Computed values

We ran r²SCAN on P_Ti at the (113) twin boundary in C54 TiSi2 (substitutional on the Ti sublattice, 0.5 Å from the grain-boundary plane, coverage 1 atom per 0.72 nm², cell with a shortest and c longest) (remark: not checked against measurements; the solute relaxes over 1 Å off that site) and found that its segregation energy from a substitutional site in bulk TiSi2 (negative if bound) is -1.89 eV.